r²SCAN+D4 gives α-GaGeTe a κ_lat along the highest-conductivity axis (T = 300 K, r2SCAN+rVV10) of 20.6 W m⁻¹ K⁻¹.
r²SCAN gives the Zr₆C₂N (131) surface (C2/m, No. 12) a vacuum work function of 3.57 eV.